| compound | space group | system | functional | remark | result |
|---|---|---|---|---|---|
| Si | - | Cl interstitial, charge 0, spin 1/2, about C2 symmetry, nucleus: Si with 4 Si at 2.35 to 2.36 Å, 3.25 Å from the atom with the most spin, mean of 2 alike | DD-PBE0 on HSE06 geometries | the cell is far too small for this state; sensitive to the k-mesh | net spin on the atom (in its Voronoi cell) 0.011 electrons |
| ordered Hf₀.₅Zr₀.₅O₂ | Pc, monoclinic | complex formed by Y replacing Hf and Y replacing Zr, polar orthorhombic phase, Hf and Zr in alternate (001) planes, charge -1, spin 1/2, about C1 symmetry, nucleus: Hf with 7 O at 2.06 to 2.22 Å, 2.12 Å from the atom with the most spin | PBEsol on HSE06 geometries | this charge is never the stable one | net spin on the atom (in its Voronoi cell) -0.009 electrons |
| monoclinic HfO₂ | P2₁/c, monoclinic | Rh replacing Hf, charge +1, spin 1, about C1 symmetry, nucleus: Rh with 6 O at 1.84 to 2.14 Å, part of the defect and with the most spin | HSE06 hybrid DFT | - | net spin on the atom (in its Voronoi cell) 1.148 electrons; net s spin on the atom (in its PAW sphere) 0.003 electrons; net p spin on the atom (in its PAW sphere) 0.001 electrons; net d spin on the atom (in its PAW sphere) 1.133 electrons; net f spin on the atom (in its PAW sphere) 0.001 electrons |
| AlN | - | complex formed by Hf replacing Al and Hf replacing Al, charge +1, spin 1/2, about Cs symmetry, nucleus: Hf with 4 N at 2.03 to 2.08 Å, part of the defect and with the most spin, mean of 2 alike | DD-PBE0 on HSE06 geometries | - | net spin on the atom (in its Voronoi cell) 0.274 electrons |
| hexagonal La₂O₃ | P-3m1, trigonal | complex formed by N replacing O and the H interstitial, charge -1, spin 1/2, on the O site with 6 La at a mean 2.73 Å, about C3v symmetry, nucleus: La with 7 O at 2.33 to 2.75 Å, 5.87 Å from the atom with the most spin, mean of 3 alike | PBEsol on HSE06 geometries | this charge is never the stable one | net spin on the atom (in its Voronoi cell) 0.005 electrons |
| GaP | - | P-on-Ga antisite defect, charge +1, spin 1/2, about C3v symmetry, nucleus: P with 4 P at 2.25 to 2.57 Å, part of the defect, 2.57 Å from the atom with the most spin | DD-PBE0 on HSE06 geometries | - | net spin on the atom (in its Voronoi cell) 0.168 electrons |
| rutile GeO₂ | P4₂/mnm, tetragonal | Cd replacing Ge, charge -1, spin 1/2, about D2h symmetry, nucleus: Cd with 6 O at 2.07 to 2.11 Å, part of the defect and with the most spin | r²SCAN on HSE06 geometries | - | net spin on the atom (in its Voronoi cell) 0.184 electrons |
| monoclinic ZrO₂ | P2₁/c, monoclinic | complex formed by Nb replacing Zr and interstitial O, charge -2, spin 1/2, about C1 symmetry, nucleus: Zr with 7 O at 2.05 to 2.38 Å, 3.42 Å from the atom with the most spin | HSE06 hybrid DFT | - | net spin on the atom (in its Voronoi cell) 0.004 electrons; net s spin on the atom (in its PAW sphere) 0.001 electrons; net d spin on the atom (in its PAW sphere) 0.003 electrons |
| 4H-SiC | - | complex formed by F replacing C and Ti replacing Si, 4H polytype, charge 0, spin 1/2, on the hexagonal site of Si and the quasi-cubic site of C, about Cs symmetry, nucleus: Si with 4 C at 1.86 to 1.91 Å, 3.09 Å from the atom with the most spin, mean of 2 alike | DD-PBE0 on HSE06 geometries | - | net spin on the atom (in its Voronoi cell) 0.012 electrons |
| zinc-blende GaAs | F-43m | Ir on Ga's site, charge 0, spin 1, about Cs symmetry, nucleus: Ga with 4 As at 2.45 to 2.49 Å, 3.99 Å from the atom with the most spin, mean of 2 alike | HSE06 hybrid DFT | the ground state is unsure | net spin on the atom (in its Voronoi cell) 0.016 electrons; net s spin on the atom (in its PAW sphere) 0.005 electrons; net p spin on the atom (in its PAW sphere) 0.009 electrons; net d spin on the atom (in its PAW sphere) 0.001 electrons |
| alpha-Al2O3 | R-3c | Ca on Al's site next to interstitial Cu, charge -1, spin 1/2, about C3 symmetry, nucleus: Cu with 6 O at 2.10 to 2.24 Å and 1 Al at 2.14 Å, part of the defect, 2.14 Å from the atom with the most spin | HSE06 hybrid DFT | this charge is never the stable one | net spin on the atom (in its Voronoi cell) 0.224 electrons; net s spin on the atom (in its PAW sphere) 0.075 electrons; net p spin on the atom (in its PAW sphere) 0.030 electrons; net d spin on the atom (in its PAW sphere) 0.042 electrons |
| zinc-blende SiGe | F-43m | Re on Si's site, an ordered alloy, charge +1, spin 1, about Td symmetry, nucleus: Re with 4 Ge at 2.46 Å, part of the defect and with the most spin | HSE06 hybrid DFT | a mean over unlike nuclei or directions | net spin on the atom (in its Voronoi cell) 1.903 electrons; net s spin on the atom (in its PAW sphere) 0.031 electrons; net p spin on the atom (in its PAW sphere) 0.005 electrons; net d spin on the atom (in its PAW sphere) 1.662 electrons |